Crystal & Case & Functional & Remark & Result \\
\hline
surface reaction Al(C₂H₅)₃Cl_ads → Al(C₂H₅)₃_ads + Cl_ads on NiAl(110), Al/Ni termination & - & r²SCAN+rVV10//rev-vdW-DF2 & this method puts whole depositions too far uphill & reaction energy (each species adsorbed separately) -0.32 eV \\
conversion of surface-bound RhCl(PF₃)₂ and AlH₃ into surface-bound Rh(PF₃)₂ and AlH₃Cl on Rh(111) & - & r²SCAN+rVV10//rev-vdW-DF2 & this method puts whole depositions too far uphill; the slab's lower magnetic state isn't used & reaction energy (each species adsorbed separately) -0.61 eV \\
α-cristobalite SiO₂(101) with single silanols (one OH per surface Si) at 4.9 per nm² & reaction O-MoCl4* + AlMe3 → O-MoMeCl3* + AlMe2Cl (ligand swap with a co-reactant; following O-H* + MoCl5 → O-MoCl4* + HCl; the grafted Mo is bonded to one O of the surface), surface cell area 1.63 nm² & HSE06-D3(BJ)//r²SCAN+rVV10 with a CCSD(T) cluster correction & not checked against measurements & reaction energy (from the separated reactants to the separated products) -0.92 eV; reaction energy (from the separated reactants to the adsorbed products, before desorption) -1.16 eV; desorption energy of the gaseous product 0.24 eV \\
H atom transfer from adsorbed CH₃CHCH₂ to the Si-terminated NbSi₂(101̄2) surface, leaving CH₃CHCH* & - & optB88-vdW//rev-vdW-DF2 & not checked against measurements & reaction energy (each species adsorbed separately) -0.26 eV \\
elementary step cyclo[CH₂CH₂CHCHCH]* → CpH* + H* over Mo(111) & - & rev-vdW-DF2 & not checked against measurements & reaction energy (each species adsorbed separately) -0.29 eV \\
the reaction Cu(cod)* + O* → Cu* + cyclo[CH(O)CH2CH2CHCHCH2CH2CH]* on Cu(111) & cod: 1,5-cyclooctadiene & rev-vdW-DF2 & this method puts whole depositions too far uphill & reaction energy (each species adsorbed separately) 0.87 eV \\
amorphous Al2O3 with 7.2 OH per nm² & reaction [C5H7O2]* + Mo(cht)(CO)3 → [C5H7O2]Mo(cht)(CO)2* + CO (Mo(cht)(CO)3 = tricarbonyl(cycloheptatriene)molybdenum) at a full inhibitor layer of acetylacetone (enol) (bound by Hacac + OH* → C5H7O2* + H2O; 3.6 per nm²), 1.11 nm² cell & ωB97M-V//r²SCAN+rVV10 & not checked against measurements; one patch of a glass that a learned potential made; the separated products may be too high; the slab has a lower form & reaction energy (from the separated reactants to the separated products) 1.13 eV \\
the reaction CH2CO* → CHCO* + H* on Ni(111) & - & r²SCAN+rVV10//rev-vdW-DF2 & not checked against measurements & reaction energy (each species adsorbed separately) -0.39 eV \\
reaction Ti(cyclo[CCHCHCHCHCH])* → Ti* + cyclo[CCHCHCHCHCH]* on Si-terminated C54-TiSi2(111) & - & RPBE//rev-vdW-DF2 & this method puts whole depositions too far uphill & reaction energy (each species adsorbed separately) 0.85 eV \\
loss of one H atom from adsorbed SiHCH₃ to the Ru(0001) surface, leaving SiCH₃* and H* & - & r²SCAN+rVV10//rev-vdW-DF2 & not checked against measurements; a bond is so stretched that an adsorbate may be little more than its pieces & reaction energy (each species adsorbed separately) -0.12 eV \\
the reaction Ti(N(CH3)2)2Cl2* + Al(C2H5)2* → Ti(N(CH3)2)2Cl* + Al(C2H5)2Cl* on Al-terminated Al3Ti(110) & - & r²SCAN+rVV10//rev-vdW-DF2 & this method puts whole depositions too far uphill & reaction energy (each species adsorbed separately) 0.16 eV \\
amorphous Si₂N₂O slab bearing NH₂ (1.7 nm⁻²), OH (3.4 nm⁻²) and NH (3.4 nm⁻²) & reaction O-H* + Si2H6 → O-SiH2(SiH3)* + H2, 1.18 nm² surface unit cell & optB88-vdW//r²SCAN+rVV10 & not checked against measurements; its edge-sharing tetrahedra may be unusually reactive; one patch of a glass that a learned potential made; the slab has a lower form & reaction energy (from the separated reactants to the adsorbed products) -1.07 eV; reaction energy (from the separated reactants to the separated products) -1.13 eV \\
reaction Al(CH3CH(CH2)CH3)2(Cp)* → Al(CH3CH(CH2)CH3)2* + (Cp)* on Al-terminated θ-CuAl2(001) & - & r²SCAN+rVV10//rev-vdW-DF2 & this method puts whole depositions too far uphill & reaction energy (each species adsorbed separately) -0.22 eV \\
the reaction Ta(CH2)(CH3)2Cl2* → Ta(CH3)2Cl2* + CH2* on Si-terminated TaSi2(10-12) & - & RPBE//rev-vdW-DF2 & this method puts whole depositions too far uphill; the surface itself rearranges & reaction energy (each species adsorbed separately) -0.02 eV \\
the reaction Ti(HN(CH3)2)(NH2)(Cp)* → Ti(NH2)(Cp)* + HN(CH3)2* on N/Ti-terminated TiN(100) & - & RPBE//rev-vdW-DF2 & this method puts whole depositions too far uphill & reaction energy (each species adsorbed separately) -0.45 eV \\
formation of iPr-amd* and SiH₂* from SiH₂N(C(CH₃)(NCH(CH₃)₂))(CH(CH₃)₂)* on the NiSi₂(111) surface terminated by Si atoms & iPr-amd: N,N'-diisopropylacetamidinate & r²SCAN+rVV10//rev-vdW-DF2 & not checked against measurements & reaction energy (each species adsorbed separately) 0.06 eV \\
the reaction CH3C(CH2)N* → CH3CN* + CH2* on Ni/Si-terminated NiSi(111) & - & r²SCAN+rVV10//rev-vdW-DF2 & not checked against measurements & reaction energy (each species adsorbed separately) 0.00 eV \\
(2×1)-reconstructed Si(100) carrying one H on every dimer atom & etch step (*Ge)(*Si)(*SiH)SiH + H(g) → (*Ge)(*Si)SiH2 + *SiH• (H• breaking the Si-Si dimer bond; Ge in place of one of the site's Si neighbours), surface unit cell of 1.18 nm² & RPBE//r²SCAN+rVV10 & not checked against measurements & reaction energy (from the separated reactants to the product) -1.09 eV \\
amorphous HfO₂ surface bearing 6.7 OH groups per nm² & reaction O-H* + Hf(MeCp)2Me(OMe) → O-Hf(MeCp)2(OMe)* + CH4 (Hf(MeCp)2Me(OMe) = methoxo(methyl)bis(methylcyclopentadienyl)hafnium) at a full inhibitor layer of butylphosphonic acid (bound by BuPO3H2 + OH* → PC4H10O3* + H2O; 3.3 per nm²), less one molecule per cell,, 1.19 nm² surface unit cell & ωB97M-V//r²SCAN+rVV10 & not checked against measurements; a product has no bond to the surface, and might desorb; a surface atom is drawn up, over an unknown barrier; one patch of a glass that a learned potential made; the separated products may be too high & reaction energy (from the separated reactants to the separated products) -1.96 eV \\
reaction CH2C* → CHC* + H* on Si-terminated ZrSi2(021) (axes c < a < b) & - & optB88-vdW//rev-vdW-DF2 & not checked against measurements & reaction energy (each species adsorbed separately) 0.00 eV \\
otherwise H-covered GaN(0001) & reaction NH2* + H* → NH3(g) (recombinative desorption) at two neighbouring top atoms (Sc-NH2 and Ga-H), H on three top atoms in four, 1.05 nm² cell & r²SCAN+rVV10 & not checked against measurements; the surface rearranged as it relaxed & reaction energy (to the separated products) 3.18 eV; reaction energy (to the adsorbed products, before desorption) 1.62 eV; desorption energy of the gaseous product 1.56 eV \\
the reaction Al(C2H5)2* + RhF6* → Al(C2H5)2F* + RhF5* on Al/Rh-terminated RhAl(110) & - & rev-vdW-DF2 & this method puts whole depositions too far uphill & reaction energy (each species adsorbed separately) -4.13 eV \\
SiH₃N(C(CH₃)(NCH(CH₃)₂))(CH(CH₃)₂)* → SiH₂N(C(CH₃)(NCH(CH₃)₂))(CH(CH₃)₂)* + H* on the Ni-terminated δ-Ni₂Si(100) surface (axes b < a < c) & - & optB88-vdW//rev-vdW-DF2 & not checked against measurements & reaction energy (each species adsorbed separately) -0.22 eV \\
reaction Co(acac)2* + H* → Co(acac)* + Hacac* on Si-terminated CoSi2(111) & Hacac: acetylacetone (enol), acac: acetylacetonate & rev-vdW-DF2 & this method puts whole depositions too far uphill & reaction energy (each species adsorbed separately) -0.48 eV \\